Ba2C in R-3m
functional: r2SCAN+D3(BJ)
volume: 35.8 Å3/atom

V2TaCN2 in Amm2, -1.6% biaxial strain in the (001) plane
functional: PET-OMAD-S (machine-learned potential)
volume: 9.1 Å3/atom

CuCo in P63/mmc, +1.5% biaxial strain in the (0001) plane
functional: DFT-PBEsol
density of states within about 0.2 eV of the Fermi energy: 0.988 states/eV per atom
Fermi-surface average of vF: 3.169 10⁵ m/s
DOS spin polarization near EF: -64.74 %
max. atomic spin moment ms: 1.567 Bohr magnetons
E(ε) − E(0): 6.091 meV per atom
average in-plane stress (tensile positive): 6.328 GPa

Ga2S2Te in I41md, +3.6% biaxial strain in the (001) plane, other dimensions held
functional: DFT-PBEsol
remark: doubtful
harmonic mean of the directional hole effective masses: 1.899 m₀

Cu9NiPt2 in P4/mmm, +3.6% shear strain between [001] and [100]
functional: DFT-PBE
remark: doubtful
density of states within about 0.4 eV of the Fermi energy: 0.464 states/eV per atom

Mg2Co3Cu3C2 in P-4m2, at 5 GPa
functional: DFT-r2SCAN
volume: 10.9 Å3/atom

ordered Sn0.125Ge0.625Si0.25 in P3m1, P3m1 order with 10% unlike pairs
functional: DFT-r2SCAN
relative energy vs. the P3m1 ordering with 20% heteroatomic pairs: 0.107 meV per atom

fluorite-type MgF2
functional: DFT-PBEsol
harmonic mean of the directional hole effective masses: 1.956 m₀

ScB7N8 in P-6m2
functional: r2SCAN+D3(BJ)
volume: 9.8 Å3/atom

SnPbAg2Te4 in I-4, +1.6% biaxial strain in the (001) plane
functional: DFT-PBE
volume: 38.8 Å3/atom

Ta2NbTi2C5 in R3m, -3% uniaxial strain along [0001]
functional: DFT-PBEsol
density of states within about 0.2 eV of the Fermi energy: 0.320 states/eV per atom
E(ε) − E(0): 14.30 meV per atom
stress along the uniaxial loading direction (positive for tension): -14.20 GPa

InPd2Ge in Pmn21
functional: DFT-r2SCAN
ΔHf: -0.48 eV per atom

Sn2PdAu in P-31m, at 6 GPa
functional: DFT-PBE
remark: doubtful
density of states within about 0.4 eV of the Fermi energy: 0.326 states/eV per atom

RbAlO2 in Fd-3m, -1.6% biaxial strain in the (111) plane
functional: HSE06@PBE
computed band-gap energy: 5.10 eV

Al3TaLaBa3O12 in Amm2
functional: vdW-DF-C09
density of states within about 0.4 eV of the Fermi energy: 0.273 states/eV per atom

NiCo2Si6 in P-3m1
functional: DFT (LDA)
ΔHf: -0.60 eV per atom